At the B3LYP-D4/C-PCM level, the second transition state for Si–Ge bond cleavage in SiF3-GeH3 (SiGe cluster model) by HF in aqueous solution (3 further explicit waters, etchant at 1 mol/L, associative path; at this point: Si-Ge breaks) shows a Si-Ge bond distance (bond to the leaving group) of 3.283 Å and an imaginary-mode frequency ν_i (magnitude) of 123 1/cm.
According to B3LYP-D4/C-PCM, the second transition state in the aqueous oxidation of the Si-Ge bond of SiH2(OH)-Ge(GeH3)3 (a cluster model of SiGe) by HO2⁻ (3 further explicit waters, etchant at 1 mol/L, multistep oxidation; at this point: Ge-O forms, Si-Ge breaks, O-O breaks and H transfer) has a Si-Ge bond distance (bond to the leaving group) of 2.636 Å and an imaginary-mode frequency ν_i (magnitude) of 387 1/cm.
According to B3LYP-D4/C-PCM, the second intermediate in the aqueous cleavage of the Si-Ge bond of Si(GeH3)F2-GeH3 (a cluster model of SiGe) by HF (3 further explicit waters, etchant at 1 mol/L, associative path; at this point: with the bond broken and a new group on the center) has a Si-Ge bond distance (bond to the leaving group) of 4.826 Å.
According to B3LYP-D4/C-PCM, the second transition state in the aqueous oxidation of the Si-Ge bond of SiH(SiH3)2-GeH3 (a cluster model of SiGe) by H2O2 (3 further explicit waters, etchant at 1 mol/L, multistep oxidation; at this point: Ge-O forms, Si-Ge breaks, O-O breaks and 2 H transfers) has a Si-Ge bond distance (bond to the leaving group) of 2.579 Å and an imaginary-mode frequency ν_i (magnitude) of 305 1/cm.